{"compound": "InCdAg", "space_group": "Fmmm", "system": "(110) surface, 7.0 Å thick film", "method": "SevenNet-l3i5 (machine-learned potential)", "surface energy [J/m²]": 0.46}
{"compound": "NiCoGeSi", "space_group": "P21", "system": "(100) surface, 9.0 Å thick film", "method": "PET-OMat-S (machine-learned potential)", "surface energy [J/m²]": 0.85}